Simulation summary

| Crystal | Symmetry | Functional | E<sub>form</sub> [eV atom⁻¹] | observed |
|---|---|---|---|---|
| perovskite CrO<sub>3</sub>Sc | - | r²SCANh | -3.19 | - |
| monoclinic CaO<sub>8</sub>V<sub>3</sub> | P2<sub>1</sub>/m | r²SCAN+U | -2.58 | - |
| cubic Nb<sub>4</sub>O<sub>13</sub>Tl<sub>4</sub> | F-43m | r2SCAN meta-GGA | -2.20 | - |
| monoclinic K<sub>2</sub>Na<sub>5</sub> | C2/c | r2SCAN meta-GGA | 0.03 | - |
| hexagonal LaPd<sub>2</sub>Pt<sub>3</sub> | P6/mmm | DFT-LDA | -0.70 | - |
| Ge2BAs | I-42d | r2SCAN meta-GGA | 0.04 | - |
| monoclinic HfNiPZr | P2<sub>1</sub>/m | r2SCAN meta-GGA | -1.07 | - |
| orthorhombic MoS<sub>10</sub>Ta<sub>4</sub> | Cmcm | r²SCAN+rVV10 | -1.17 | - |
| monoclinic Cu<sub>2</sub>Nd<sub>4</sub>O<sub>7</sub> | C2/m | r2SCAN meta-GGA | -2.88 | - |
| orthorhombic Ba<sub>6</sub>Rh | Pnma | r2SCAN meta-GGA | -0.16 | - |
| ZrSnTe4 | Cmc21 | HSE06+D3 | -0.66 | - |
| hexagonal C<sub>6</sub>Ga<sub>3</sub>Zr<sub>4</sub> | P6<sub>3</sub>/mmc | r2SCAN meta-GGA | -0.46 | - |
| monoclinic Cu<sub>12</sub>O<sub>16</sub>P<sub>3</sub>Pt | Cm | r2SCAN meta-GGA | -1.05 | - |
| rhombohedral GeSc<sub>2</sub>Zn<sub>16</sub> | R3m | r2SCAN meta-GGA | -0.19 | - |
| CdGa4Sb4Te | R3m | r2SCAN meta-GGA | -0.28 | - |
| monoclinic MnO<sub>3</sub>Si | C2/c | HSE06 hybrid DFT | -2.56 | MnO3Si (P-1): formation enthalpy -315.7 kcal/mol (298 K, crystalline) |